MACE-MPA-0 (machine-learned potential) gives ordered CaSn0.5Ge0.5Se2 (space group P2/m) a compression modulus of 52 GPa.
SCAN+rVV10 predicts that TaNb2B6 (space group R-3m) has a DOS near EF (about ±0.2 eV) of 0.332 states/eV per atom.
r2SCAN predicts that YTiO (space group P4/nmm) has a density ρ of 5.495 g/cc, an average nearest-neighbour interatomic distance of 2.346 Å, an a-axis lattice constant of 3.414 Å, a c of 7.921 Å and an average distance from the Y site to its 5 nearest neighbors of 2.423 Å.
PBEsol gives Ag2HgCl2Br2 (space group C2) (sheared by +3.38% between the [001] and [010] axes) a calculated bandgap of 1.12 eV.